{"compound": "self-diffusion in the rhodium crystal lattice", "method": "rev-vdW-DF2", "remark": "the same calculation in r2SCAN missed its lab check", "Rh monovacancy formation energy [eV]": 1.92, "E_f(Rh_i) [eV]": 6.53}
{"compound": "Rh self-diffusion along the coincidence interface of Rh(111) with Ti(0001)", "system": "matched at 16:13 surface cells, rotated by 13.9°, Ti strained by 1.6% and 1.6%", "method": "RPBE", "remark": "the same calculation in r2SCAN missed its lab check; an idealized interface; metastable, as the host can rebuild around the defect", "Rh monovacancy formation energy [eV]": 1.30}